Crystal, Space group, Functional, Result
GaHg2CuSe2S2, P1, HISS, hole mass (harmonic mean over directions) 0.271 m_e; energy of mixing from CuHg2GaSe4 and CuHg2GaS4 in the I-4 structure 3.474 meV/atom
Cs2NbO3F, I4mm, r²SCAN+D3(BJ)-ATM, hole mass (harmonic mean over directions) 1.689 m_e
InTlCl3, R3, v2-sregTM, hole mass (harmonic mean over directions) 1.234 m_e
Cd4BeSSe4, R3m, r2SCAN, hole mass (harmonic mean over directions) 0.335 m_e